Simulation summary

O vacancy with added H and F near the interface of monoclinic HfO2(001) on amorphous SiO2, 0.2 Å from interface 1, on the monoclinic HfO2 side by DFT (r2SCAN) (remark: one site in one model; includes a wider rearrangement of the stack; not checked against measurements) → H + F binding energy vs. free atoms, positive when bound, at fixed charge state -1 8.69 eV
an O vacancy with added H and F near the interface of amorphous HfO2 on amorphous InGaZnO4, 0.0 Å into the amorphous HfO2 from interface 1 by DFT (r2SCAN) (remark: one site in one model; includes a wider rearrangement of the stack; a lower structure may be missing; not checked against measurements) → H + F binding energy vs. free atoms, positive when bound, at fixed charge state +2 8.00 eV, energy released on binding free H and F atoms, Fermi level at the valence band maximum of amorphous InGaZnO4 8.00 eV, binding energy vs. free H + free F atoms (bound if > 0), Fermi energy at the centre of the a-InGaZnO4 gap 8.00 eV, binding energy w.r.t. gas-phase H and F atoms, one of each (positive when bound), Fermi level at the conduction band edge of a-InGaZnO4 8.00 eV